Computed values

According to HSE, PdNiZrSi2 (No. 119) (remark: without LO-TO splitting) has a highest optical phonon frequency at Γ of 514 1/cm.